First-principles data

Formula	Space group	System	Functional	Result
Ni2Al9	P21/c	Zn substituting for Al (site 5 of 5), 1 in 36	DFT (r2SCAN)	a-axis length 6.157 angstrom; b-axis lattice constant 6.233 angstrom; cell parameter along the c axis 8.561 angstrom; ⟨dNN⟩ (dopant site, 2-fold coordination) 2.519 angstrom; change in average atomic volume -0.079 %
orthorhombic LaCuPdSb2	No. 67	point defect Si(Sb) (4-fold site), 1 in 12	DFT (r2SCAN)	a-axis length 6.517 angstrom; b-axis lattice constant 6.526 angstrom; cell parameter along the c axis 10.34 angstrom; ⟨dNN⟩ (dopant site, 4-fold coordination) 2.416 angstrom; change in average atomic volume -1.874 %
In2AlAs3	P-3m1	-	DFT-PBEsol	a-axis length 3.913 angstrom; cell parameter along the c axis 9.537 angstrom; crystallographic density Dx 6.321 g cm⁻³; average distance from each atom to its closest neighbor 2.724 angstrom; minimum interatomic distance 2.645 angstrom
cubic Zr3Al2O	No. 213	point defect S(O), 1 in 4	DFT (r2SCAN)	a-axis length 7.466 angstrom; ⟨dNN⟩ (dopant site, 6-fold coordination) 2.475 angstrom; change in average atomic volume 4.048 %
cubic Mn3Co	No. 225	-	DFT (r2SCAN)	a-axis length 5.985 angstrom; crystallographic density Dx 6.932 g cm⁻³; average distance from each atom to its closest neighbor 2.592 angstrom; minimum interatomic distance 2.592 angstrom
tetragonal SrLa4Pt4	No. 87	-	DFT (r2SCAN)	a-axis length 9.664 angstrom; cell parameter along the c axis 5.930 angstrom; crystallographic density Dx 8.537 g cm⁻³; average distance from each atom to its closest neighbor 2.941 angstrom; minimum interatomic distance 2.915 angstrom
monoclinic AlNbO4	C2/m	Ga substituting for Al, 25% Ga	hybrid DFT (HSE06)	a-axis length 12.19 angstrom; b-axis lattice constant 3.771 angstrom; cell parameter along the c axis 6.493 angstrom; ⟨dNN⟩ (dopant site, 6-fold coordination) 1.971 angstrom; change in average atomic volume 1.516 %
trigonal Ga6P4AsSb	No. 156	point defect Te(P) (site 4 of 4), 1 in 16	DFT (r2SCAN)	a-axis length 4.003 angstrom; cell parameter along the c axis 19.44 angstrom; ⟨dNN⟩ (dopant site, 4-fold coordination) 2.681 angstrom; change in average atomic volume 2.257 %